Ta2Si in I4/mcm, free-standing 0.85 nm diameter [001] nanowire, 18 atoms per repeat, as Ta12Si6 by PBEsol + non-self-consistent spin-orbit coupling on rescaled r²SCAN geometries (remark: functionals differ widely on its moments) -> Fermi-level DOS per atom 0.733 states/(eV atom)
SiC (carborundum) in F-43m, shear plane (110), shear direction [001], remaining stresses zero by r2SCAN (remark: this method missed its lab check) -> theoretical strength in shear τth (first local maximum of the Cauchy stress) 55.1 GPa, τ_ideal/G 0.210
CoCl2(10-14) surface, ligand transfer Cl* + H(Me2amd) → Me2amd* + HCl (Me2amd = N,N'-dimethylacetamidinate), which hands Me2amd to a top Co atom (originally bonded to 5 Cl), 1.49 nm² surface cell by r²SCAN+rVV10 (remark: the saddle may be that of another motion) -> zero-point correction to the activation barrier from the adsorbed state -0.14 eV, ZPE correction to the transition-state energy (vs. separated reactants) -0.08 eV
clean C54 TiSi2(001) surface, surface Ti atom (bonded to 7 Si, and to 5 C of the adsorbate; 0.4 Å above the adsorbate-free surface's top heavy atom) beside reacted TiCp(NMe2)3 (split into C6H18N3Ti (on Si and Ti) and C5H5 (on Ti)), 0.64 nm⁻² coverage by PBEsol ΔSCF on r²SCAN+rVV10 geometries (remark: its lab check passed, but had no case like this; the thin slab distorts; the surface is metastable, as it has a lower form; other products may be lower) -> Ti 2p3/2 binding energy shift relative to the substrate peak 0.86 eV
gas-phase protolysis WH2Cp2 + CH3SH → WH2(CH3S)Cp + CpH by PBE0-D3(BJ)//ωB97X-D3(BJ) (remark: the same calculation in ωB97M-V missed its lab check on transition metals' reaction enthalpies) -> ΔrH(298 K) 156.3 kJ/mol
vapor-phase ligand metathesis of MoOF4 with SiCl4 giving MoOClF3 and SiCl3F by transition-state theory with Eckart tunneling on PW6B95-D3(BJ)//ωB97X-D3(BJ) (remark: not checked against measurements; part of the path wasn't followed, so the barrier may be higher) -> log₁₀[k∞(100 °C)/(cm³ molec⁻¹ s⁻¹)] -24.7, log₁₀[k∞(200 °C)/(cm³ molec⁻¹ s⁻¹)] -22.6, log₁₀[k∞(300 °C)/(cm³ molec⁻¹ s⁻¹)] -21.2, log₁₀[k∞(400 °C)/(cm³ molec⁻¹ s⁻¹)] -20.2
non-crystalline In-Ga oxide of metal composition In:Ga = 1:5, In atom (with a share of the trapped electrons; neighbours O at 2.14, 2.31, 2.38, 2.38 and 2.39 Å; nearest metal Ga at 2.66 Å; 1.99 Å from the defect) at an O vacancy (charge 0; the missing O was bonded to 1 In and 2 Ga; nearest metals Ga at 1.4 Å, In at 2.0 Å, Ga at 2.7 Å, Ga at 2.9 Å and Ga at 3.3 Å) by HSE06 ΔSCF on r²SCAN geometries (remark: not checked against measurements; a learned potential made the glass) -> In 3d core-level binding energy shift relative to the In average in the defect-free film -0.39 eV
polar orthorhombic (Pca21) ZrO2 with Sr on 6.25% of the cation sites and compensating vacancies on 3.12% of the O sites, (001) thin film, in-plane biaxial strain 0%, one Zr30Sr2O62 quasirandom supercell, homogeneous ferroelectric switching along the Pbcm path in which O²⁻ penetrates the cation planes by r²SCAN+rVV10 -> mean anion shift relative to the cation sublattice 0.691 Å, effective charge per anion over the polarisation reversal path -2.00 e